Computed values

TiOTe (space group P4/nmm) by r²SCAN+rVV10 → magnetization M 0.00 μB/atom
Mn5Co7Si4 (space group P-43m) by GGA-PBE → formation enthalpy -0.40 eV/atom
Cs2RuI6 (space group I4/mmm) by r²SCAN+rVV10 → crystallographic density Dx 5.17 g/cm^3, E_hull (compound itself excluded from the hull) -10 meV/atom, atomization energy per atom 2.77 eV/atom
LiTlO₂ (space group I4₁/amd), compare: structure by RPBE against the same structure → RPBE energy relative to the lower-energy structure reported for its trial 83 meV/atom